First-principles data

Calculations on SnTaS2 [P63/mmc] (gap: HSE06, wavelength: 248, period: 100, width: 30, height: 200) with Meep, on r²SCAN yield a pass-axis transmittance of the wire grid at 248 nm of 31 %.